Computed values

Formula	Case	Method	Remark	¹⁷O quadrupole coupling constant (C_Q) [MHz]
InGaZnO₄ in a low-density amorphous state at 5.53 g/cm³	O atom (bonded to 1 Ga and 2 Zn; 2.69 Å from the defect) at interstitial H (charge -1; as H on metal; nearest metals Zn at 1.6 Å, Zn at 1.7 Å, Zn at 2.5 Å, Zn at 2.9 Å and Zn at 3.1 Å)	HSE06 on r²SCAN geometries	such values missed their lab check; a learned potential made the glass; usually not the lowest form at this charge; includes a lasting rearrangement of the glass; the sign means little, as η is near 1	4.86